Calculated properties

[r2SCANh] cesium tellurate in Pnma, no. 62: volume = 23.8 Å³/atom
[DD-r2SCANH with spin-orbit coupling] In2S8Zn5 in I-4m2, no. 119: excess of the least direct gap over the band gap by DD-r2SCANH = 0.00 eV
[DFT-r2SCAN] AsHf in Fm-3m, no. 225: shear modulus = 68 GPa, Young's modulus = 176 GPa
[Boltzmann equation in r2SCAN, with Si's mass set to 70.8] AlO3Si in P-31m, no. 162, temperature: 300, grain: 20, mass of: Si, mass: 70.8: mean lattice thermal conductivity at 300 K by the Boltzmann equation in r2SCAN, with one element's mass changed = 53.27 W/(m K), lattice thermal conductivity in its best direction at 300 K by the Boltzmann equation in r2SCAN, with one element's mass changed = 59.13 W/(m K), lattice thermal conductivity in its worst direction at 300 K by the Boltzmann equation in r2SCAN, with one element's mass changed = 41.56 W/(m K), ratio of the best direction's lattice thermal conductivity to the worst's at 300 K by the Boltzmann equation in r2SCAN, with one element's mass changed = 1.42, mean lattice thermal conductivity with one isotope of each element at 300 K by the Boltzmann equation in r2SCAN, with one element's mass changed = 54.09 W/(m K), mean width of the phonons, as a share of their frequency, at 300 K by the Boltzmann equation in r2SCAN, with one element's mass changed = 0.60 %
[DFT-r2SCAN] C2RhTi3 in P6_3/mmc, no. 194: product of λ and the phonons' mean square energy in r2SCAN, with any correction for spin-orbit coupling = 300 meV², logarithmic mean energy of the phonons that couple = 21.6 meV
[linear response in r2SCAN] LiSc3Ru2 in P4/mmm: electron-phonon coupling λ = 0.22
[DFT-r2SCAN] UMn in Fd-3m, (111) surface: work function = 4.15 eV
[DFT-r2SCAN] As4Ga4SZn in R3m, no. 160 (remark: without LO-TO splitting): top optical phonon = 344 cm-1